Calculated properties

compound & symmetry & system & functional & result \\
\hline
ordered Si$_{0.25}$Ge$_{0.75}$ & P$\bar{4}$m2, no. 115 & +2.4% isotropic strain within the (001) plane & LDA & strain energy per atom 10.98 meV/atom; mean in-plane normal stress in the tension-positive convention 3.333 GPa \\
LaAgTa$_2$O$_7$ & I$\bar{4}$m2, no. 119 & -1% strain applied along the [110] axis & GGA-PBE & strain energy per atom 0.795 meV/atom; longitudinal stress in uniaxial tension (+) or compression (−) -1.547 GPa \\